Calculated properties

According to LC-ωPBE-D3(BJ)/SMD//B3LYP-D4, the aqueous cleavage of the Si-B bond of SiH2(OH)-BH3⁻ (a cluster model of boron-doped silicon) by F⁻ (3 additional explicit water molecules, 1 M etchant, direct pathway without adduct formation) (remark: this method missed its lab check; continuum solvation is poor at so high a charge) has a Gibbs energy of the reactant complex relative to the separated reactants (25 °C) of 28.5 kJ/mol, a Gibbs energy of the first transition state relative to the separated reactants (H transfer, 25 °C) of 157.3 kJ/mol, a Gibbs energy of the intermediate relative to the separated reactants (with the bond whole, 25 °C) of 84.2 kJ/mol, a Gibbs energy of the second transition state relative to the separated reactants (Si-F forms and Si-B breaks, 25 °C) of 101.8 kJ/mol and a Gibbs energy of the product complex relative to the separated reactants (25 °C) of -41.3 kJ/mol.

According to scalar-relativistic MP2, a two-atom system of uncharged Ca and Hf in free space (lowest-energy state found, with respect to the isolated atoms) (remark: not checked against measurements; lacks spin-orbit coupling, which matters here) has an interaction energy (1.6 Å apart) of 12.57 eV, an interaction energy (1.8 Å apart) of 6.350 eV, an interaction energy (2 Å apart) of 3.749 eV, an interaction energy (2.2 Å apart) of 2.029 eV, an interaction energy (2.4 Å apart) of 1.025 eV and an interaction energy (2.6 Å apart) of 0.634 eV.

At the r2SCAN + T-matrix and Boltzmann transport level, W on Ga's site in wurtzite GaN (P63mc) (charge +3, no free-carrier scattering, 1e20 defects/cm³, averaged over directions) (remark: this method missed its lab check on dopants that give free carriers; the defect's scattering is probably a little low) shows a lattice thermal conductivity at 300 K (with only the defect's force-constant change) of 129 W/(m K).

At the DFT (PBEsol) level, a 5-atom Pt cluster on Cu(111) (lowest form found, unreacted with the surface) (remark: the same calculation in r2SCAN+rVV10 missed its lab check; a larger cell may hold a lower, longer shape) shows a binding energy per atom against isolated adatoms (positive if bound) of 0.65 eV, an energy to detach one atom as an isolated adatom of 1.14 eV, an energy per atom relative to the bulk metal of 0.84 eV and an energy to split into adsorbed clusters of 3 and 2 atoms of 1.24 eV.

According to r2SCAN + T-matrix and Boltzmann transport, Rh_{C} in 4H-SiC (4H polytype, quasicubic carbon site, +1 charge state, defect density 1 × 10²⁰ cm⁻³, without phonon-electron scattering, orientational average) (remark: this method missed its lab check on dopants that give free carriers; the defect's scattering is probably a little low) has a reduction of the lattice thermal conductivity at 300 K of 70 % and an added thermal resistivity at 300 K of 5.3 m K/kW.

At the PBEsol ΔSCF on r2SCAN+rVV10 geometries level, a Si atom (bonded to 3 C and Cl) of intact adsorbed SiMe3Cl on amorphous Al2O3 with 7.2 F per nm² (coverage 0.90 per nm²) (remark: not checked against measurements; one small patch, and a learned potential made the glass; the surface is metastable, as it has a lower form) shows a core-level Si 2p3/2 binding-energy shift (relative to Si bonded to 3 C and Cl in gaseous SiMe3Cl) of 0.67 eV.

According to PBEsol ΔSCF on r2SCAN+rVV10 geometries, an O atom (bonded to Ru, and to Ga of the surface) of intact adsorbed RuO4 on clean amorphous InGaZnO₄ surface (coverage = 0.86/nm2) (remark: not checked against measurements; one small patch, and a learned potential made the glass; less sure, as electrons probably drifted into a level that the hole pulls down) has a core-level O 1s binding-energy shift (relative to O bonded to Ru in gaseous RuO4) of -2.96 eV.

According to r2SCAN on r2SCAN+rVV10 geometries, a C atom (in C5H5Ru; bonded to H, 2 C and Ru; one of 5 alike) of the adsorbed product of the step Si-H* + RuCp2 → Si-Ru(C5H5)* + CpH on silicon (100) surface in the 2×1 reconstruction with one hydrogen atom bonded to each dimer atom (coverage = 0.85/nm2) (remark: the product may have lower forms) has a Bader charge of C (ground state) of -0.07 e and a range of the initial-state C 1s shifts over the like atoms (highest less lowest) of 0.18 eV.

At the r2SCAN on r2SCAN+rVV10 geometries level, a surface C atom (bonded to 3 H, and to O of the adsorbate; 0.1 Å below the adsorbate-free surface's top heavy atom) beside reacted H2O2 (split into OH (on Si) and CH4O (with CH3 from the slab, with no bond to the surface)) on non-crystalline SiO₂ carrying 4.1 Si-CH₃ terminations per nm² of surface (coverage = 0.69/nm2) (remark: one small patch, and a learned potential made the glass; other products may be lower) shows a Bader charge of C (ground state) of 0.46 e and a Bader charge of C (with the core hole, counting its charge) of -0.57 e.

According to rev-vdW-DF2, Ta(NH₃)Cl₄ adsorbed on the N termination of epsilon-TaN(101̄1) (remark: some starts fell apart, so it may be short-lived) has a net Bader charge on the adsorbate of -0.71 e, a work function change on adsorption (one adsorbate per 1.12 nm²) of -0.64 eV and a highest harmonic wavenumber of the adsorbate of 3449 cm-1.

According to harmonic transition-state theory on r2SCAN+rVV10//rev-vdW-DF2, SiH₂CH₃* → CH₃* + SiH₂* on Si-terminated IrSi(011) (b < a < c) (remark: the same calculation in rev-vdW-DF2 missed its lab check on barriers) has a log10 of the forward rate constant in s⁻¹ (200 °C) of 4.1, a log10 of the forward rate constant in s⁻¹ (300 °C) of 5.6, a log10 of the forward rate constant in s⁻¹ (400 °C) of 6.6 and a log10 of the backward rate constant in s⁻¹ (300 °C, per site at unit coverages) of 2.5.

According to r2SCAN meta-GGA, Y-doped zinc-blende Al₀.₆₇Sc₀.₃₃N (4.17% of cations replaced) (no applied stress, one SQS realization with cell contents Al₃₀Sc₁₆Y₂N₄₈) (remark: not checked against measurements) has a lattice constant a of 4.574 Å.

According to r2SCAN meta-GGA, the F interstitial at the CoSi₂(111)/3C-SiC(111) coincidence interface with both sides Si-terminated (A = 1.10 nm² per solute, coincidence lattice of 9:13 surface meshes, azimuthal rotation 13.9°, SiC strained by 1.5% and 1.5%) (remark: this method missed its lab check; an idealized interface, with no sites tried inside the SiC) has a Rice-Wang change in the work of separation per solute atom (negative if embrittling) (solute on the CoSi2 fracture surface) of -1.26 eV and a change in the work of separation per area (solute on the CoSi2 fracture surface) of -0.18 J/m².

At the r2SCAN meta-GGA level, interstitial H in zinc-blende AlAs (F-43m) (in its lowest form at each charge) (remark: not checked against measurements) shows a lowest principal value of the elastic dipole (positive if it expands the crystal) (charge +1, Fermi level at the valence band top) of 3.9 eV, a middle principal value of the elastic dipole (positive if it expands the crystal) (charge +1, Fermi level at the valence band top) of 3.9 eV and a highest principal value of the elastic dipole (positive if it expands the crystal) (charge +1, Fermi level at the valence band top) of 7.2 eV.

According to B2GP-PLYP-D3(BJ)//ωB97X-D3(BJ), the gas-phase dissociative electron attachment e⁻ + Ge(SiMe3)Cl3 → GeCl3⁻ + SiMe3 (remark: not checked against measurements) has a thermochemical threshold energy at 0 K of -0.33 eV.

At the r2SCAN+rVV10//rev-vdW-DF2 level, CCHC adsorbed on Si-terminated HfSi(210) (axes b < c < a) (remark: the same calculation in rev-vdW-DF2 missed its lab check) shows a formation energy (against CH4(g) and H2(g)) of 4.61 eV.

At the r2SCAN+rVV10 level, one H2O molecule in amorphous SiOCN (hydrogen content 11 at.%, cell composition Si₄₀O₄₀N₁₈C₁₀H₁₄) (site of lowest insertion energy in one supercell, nearest atom of the unperturbed glass 2.18 Å from its center, tightest contact O–H 2.04 Å, thermal motion neglected) (remark: the glass is a bond-switching model; for the intact gas, which may also react with the glass) shows a harmonic wavenumber of the guest with the glass held still (highest mode) of 3760 cm-1, a harmonic wavenumber of the guest with the glass held still (2nd highest mode) of 3670 cm-1, a harmonic wavenumber of the guest with the glass held still (3rd highest mode) of 1620 cm-1, a harmonic wavenumber of the guest with the glass held still (4th highest mode) of 470 cm-1, a harmonic wavenumber of the guest with the glass held still (5th highest mode) of 450 cm-1 and a harmonic wavenumber of the guest with the glass held still (6th highest mode) of 390 cm-1.

According to ωB97M-V without VV10//ωB97X-D3(BJ), gaseous BF2Cl (name: chlorodifluoroborane) has a dipole moment of 0.29 D and a mean static electronic polarizability of 4.30 Å³.

According to optB88-vdW//rev-vdW-DF2, the reaction HCN* → CH* + N* on Ru(0001) precovered with 9.8 CH per nm² (1.02 nm² cell) (remark: not checked against measurements) has a reaction energy (each species adsorbed separately) of -0.59 eV.

At the rev-vdW-DF2 with HSE06 band edges level, Mo on In's site in In3AlAs4 (P-43m) (an ordered alloy, with the pure elements as reservoirs) (remark: not checked against measurements) shows a formation energy with Fermi level in mid gap of 2.16 eV and a most stable charge with Fermi level in mid gap of 1 e.

According to r2SCAN+rVV10, an isolated slab with 8 metal-atom layers built from bulk P42/nmc HfO₂ in the (112) orientation (indexed with a = 3.6 Å, b = 3.6 Å, c = 5.2 Å, O adatoms in a peroxo configuration, 1 per 36 Å² cell on each face) (remark: not checked against measurements) has a mean bond length in cation layer 7 (counted from the face with the higher vacuum level) of 2.136 Å and a mean bond length in cation layer 8 (counted from the face with the higher vacuum level) of 2.101 Å.

According to r2SCAN-D4/SMD//B3LYP-D4, HF-induced splitting of Si(OSiH₃)(OH)₂-OH (SiO₂ model cluster) at its Si–O bond under aqueous conditions (3 additional explicit water molecules, 1 M etchant, associative mechanism) (remark: this method missed its lab check) has a Gibbs energy of the reactant complex relative to the separated reactants (25 °C) of 10.7 kJ/mol, a Gibbs energy of the first transition state relative to the separated reactants (Si-F forms and 2 H transfers, 25 °C) of 47.3 kJ/mol, a Gibbs energy of the first intermediate relative to the separated reactants (adduct, 25 °C) of 33.7 kJ/mol, a Gibbs energy of the second transition state relative to the separated reactants (H transfer, 25 °C) of 38.9 kJ/mol, a Gibbs energy of the second intermediate relative to the separated reactants (adduct, 25 °C) of 15.3 kJ/mol and a Gibbs energy of the third intermediate relative to the separated reactants (adduct, 25 °C) of 17.1 kJ/mol.

At the RPBE//rev-vdW-DF2 level, the reaction MoF6* + SiH3* → MoF5* + SiH3F* on Mo(110) (remark: an adsorbed state has a lower form, perhaps behind a barrier; only an estimate, as no saddle converged) shows an activation barrier from the separately adsorbed reactants of 1.21 eV.

According to r2SCAN+rVV10//rev-vdW-DF2, the reaction 2 Rh(CH2CHCH2)(CO)2(g) + 9 AlH(CH3)2(g) → Rh2Al9(s) + 3 C2H2(g) + 4 CO(g) + 2 H2(g) + 9 CH3(g) + 9 CH4(g) (remark: this method missed its lab check, putting depositions too far uphill) has an electronic reaction energy of 7.70 eV, a reaction free energy with each gas at 1 bar (200 °C) of -1.12 eV, a reaction free energy with each gas at 1 bar (300 °C) of -2.84 eV and a reaction free energy with each gas at 1 bar (400 °C) of -4.51 eV.

According to r2SCAN meta-GGA, C in an interstitial site at the coherent twin boundary with (111) twin plane in Ir (Fm3̄m) (remark: not checked against measurements) has a segregation energy (on the lowest site in the fault, negative if bound) of 0.110 eV and a segregation energy (on the lowest site near the fault, negative if bound) of 0.045 eV.

According to r2SCAN+rVV10, single iridium atom on free-standing graphene with a triple vacancy (remark: not checked against measurements; the atom falls into the opening, which then holds it; leaving the opening costs more) has a barrier to pass through the sheet from where it lands of 0.00 eV.

According to optB88-vdW//rev-vdW-DF2, HCHO_ad → HCO_ad + H_ad on Al-terminated γ-TiAl (110) (remark: the same calculation in rev-vdW-DF2 missed its lab check) has an activation barrier from the adsorbed reactant of 0.87 eV and an energy of the transition state relative to the gas-phase reactant of -1.38 eV.

At the HSE06 on r2SCAN geometries level, an O atom (bonded to 1 In, 1 Ga and 1 Zn; 1.87 Å from the defect) at interstitial H (charge -1; as a hydroxyl; nearest metals Ga at 2.4 Å, Zn at 2.5 Å, Zn at 2.5 Å, Ga at 2.8 Å and In at 3.0 Å) in amorphous phase of In-Ga-Zn-O with 1:4:1 cation stoichiometry (remark: such values missed their lab check; a learned potential made the glass; it may ionize in a larger cell; metals trap two of the electrons, and in HSE06 such forms are almost never as stable as charge +1) shows a quadrupole coupling C_Q of ¹⁷O of 3.20 MHz.

At the RPBE level, the clean Ti-terminated TiN(111) surface with an adsorbed W_6 cluster (adsorbed without reacting with the surface) (remark: the same calculation in r2SCAN+rVV10 missed its lab check; a larger cell may hold a lower, longer shape; the slab's magnetism may be an artefact) shows an energy of the heaped or upright form less the flat-lying form of 0.89 eV.

According to DLPNO-CCSD(T)/CBS//B3LYP-D4 plus ωB97M-V/SMD solvation, the aqueous oxidation of the Si-H bond of SiH(SiH3)2-H (a cluster model of silicon) by H2O2 with F⁻ (3 additional explicit water molecules, 1 M preassociated etchant, stepwise oxidation) (remark: this method missed its lab check) has a Gibbs energy barrier at 25 °C (largest rise from the reactants or any minimum reached first) of 120.1 kJ/mol and a log10 of the Eyring rate per bond in s⁻¹ (25 °C, 1 mol/L of preassociated etchant) of -8.3.

According to r2SCAN+rVV10, a fully strained (unrelaxed in-plane) epitaxial Pd layer on V(110) (remark: this method missed its lab check on wetting; the program warned about an electronic state; the slab's magnetism may be an artefact) has a binding energy per atom of the first monolayer against free atoms (positive if bound) of 5.34 eV.

At the RPBE on r2SCAN geometries level, the (112) CTB in W (Im3̄m) (2% in-plane biaxial tension (strain)) (remark: not checked against measurements) shows a fault energy of 739 mJ/m².